First-principles data

amorphous InGaZnO4 (cooled at 3 K/ps), Ga atom (bonded to 5 O; 3.53 Å from the defect) at an O vacancy holding one H (charge -1; as H on metal; the missing O was bonded to 1 Ga and 3 Zn; nearest metals Zn at 2.0 Å, Ga at 2.0 Å, In at 2.1 Å, Zn at 2.8 Å and Ga at 2.9 Å) / HSE06 on r2SCAN geometries (remark: such values missed their lab check; a learned potential made the glass; metals trap two of the electrons, and in HSE06 such forms are almost never as stable as charge +1) / quadrupole coupling C_Q of ⁷¹Ga -20.5 MHz